Formula & System & Method & Remark & Initial-state E$_B$(defective) − E$_B$(pristine) for Sn 3d, averaged over 2 atoms 3.2 Å from the defect center [eV] & Initial-state E$_B$(defective) − E$_B$(pristine) for Sn 3d, averaged over 3 atoms 3.7 Å from the defect center [eV] \\
\hline
rutile SnO$_2$ & Ca dopant on a Sn site, in the q = -2 charge state & r2SCAN & such values missed their lab check, which had only other elements & -1.05 & -0.75 \\